| Compound | Symmetry | System | Theory | Remark | Result |
|---|---|---|---|---|---|
| α-cristobalite SiO2(101) slab terminated by 2.4 Me3SiO and 2.4 OH groups per nm² of surface | - | Sn atom (in C4H12N2Sn, which has no bond to the surface; bonded to 2 N) of reacted Sn(NMe2)4 (split into C4H12N2Sn (with no bond to the surface), C2H6N (on Si) and C3H9N (with CH3 from the slab, with no bond to the surface)), adsorbed at an areal density of 0.61/nm² | r2SCAN ΔSCF on r2SCAN+rVV10 geometries | not checked against measurements; one of several forms of this termination; other products may be lower | core-level Sn 3d5/2 binding-energy shift (relative to Sn bonded to 4 N in gaseous Sn(NMe2)4) -1.48 eV; initial-state part of the Sn 3d5/2 shift (relative to Sn bonded to 4 N in gaseous Sn(NMe2)4) -0.87 eV; final-state (screening) part of the Sn 3d5/2 shift (relative to Sn bonded to 4 N in gaseous Sn(NMe2)4) -0.61 eV |
| amorphous Si2N2O with 1.7 NH2, 3.4 OH and 3.4 NH per nm² | - | etch step (*O)SiF3 + HF(g) → *OH + SiF4(g) (HF breaking the last Si-O back bond; once the site has reacted with 2 HF; the site also has a dative bond to *NH2), at the Si that starts bonded to F at 1.64, F at 1.64, F at 1.67, N at 1.75 and O at 1.77 Å, whose 1.77 Å bond breaks, 1.18 nm² cell | RPBE//r2SCAN+rVV10 | not checked against measurements; one patch of a glass that a learned potential made; one site of one small amorphous model; the reference surface relaxed to a lower form; the surface is metastable, as it has a lower form | adsorption energy before reaction (negative if bound) -0.46 eV; reaction energy (from the separated reactants to the separated products, at the best site found) -1.38 eV |
| sixth transition state in the aqueous cleavage of the Si-N bond of Si(OSiH3)2(NH2)-NHSiH3 (a cluster model of silicon oxynitride) by F⁻ | - | 3 further explicit waters, etchant at 1 mol/L, associative path; at this point: Si-N breaks | ωB97M-V/SMD//B3LYP-D4 | - | Si-N Wiberg bond order (bond to the leaving group) 0.17; intrinsic atomic orbital charge on the central Si 1.82 e; intrinsic atomic orbital charge on the leaving N -0.98 e |
| gas-phase reaction TaCl5(thf) → TaCl5 + THF | - | thf: tetrahydrofuran | PBE0-D3(BJ) | not checked against measurements | bond dissociation enthalpy at 298 K 95.6 kJ/mol; reaction entropy at 298 K and 1 bar 175 J/(mol K) |
| In2O3 in the amorphous state | - | O atom (bonded to 3 In; 3.83 Å from the defect) at interstitial H (charge -1; as a hydroxyl; nearest metals In at 2.6 Å, In at 2.7 Å, In at 2.8 Å, In at 2.8 Å and In at 3.1 Å) | LAK on r2SCAN geometries | such values missed their lab check; a learned potential made the glass; it may ionize in a larger cell; metals trap two of the electrons, and in HSE06 such forms are almost never as stable as charge +1; includes a lasting rearrangement of the glass | quadrupole coupling C_Q of ¹⁷O 4.28 MHz |
| isolated Si adatom on O-terminated TiN(111) (a full O monolayer in place of the next N layer) | - | - | transition-state theory on r2SCAN+rVV10 | this method missed its lab check on barriers; an idealized termination | rate per path of hopping in the easiest direction (25 °C) 1.7e+08 s⁻¹; rate per path of hopping in the easiest direction (100 °C) 1.4e+09 s⁻¹; rate per path of hopping in the easiest direction (250 °C) 1.5e+10 s⁻¹; rate per path of hopping in the easiest direction (400 °C) 5.8e+10 s⁻¹ |
| Ta | Im-3m | [111] tensile deformation with full transverse and shear relaxation | r²SCAN | the structure may change to another form before the highest stress | transverse strain (along [1-10], at 9.4% tensile strain) -3.1 %; transverse strain (along [1-10], at 10% tensile strain) -3.4 %; transverse strain (along [1-10], at 12.5% tensile strain) -4.1 %; transverse strain (along [1-10], at 15% tensile strain) -4.7 %; transverse strain (along [1-10], at 17.5% tensile strain) -5.3 %; transverse strain (along [1-10], at 20% tensile strain) -5.7 % |
| monoclinic Ga2O3 | - | Si-vacancy pair (Si(Ga)–V(Ga)), at the energy minimum of the migration path | HSE | depends on the cell's size; a rival form or path lies close; not checked against measurements | relaxation volume (charge -2, Fermi level at the valence band top) -4.4 Å³; relaxation volume (charge -2, Fermi level at the conduction band bottom) -19.2 Å³ |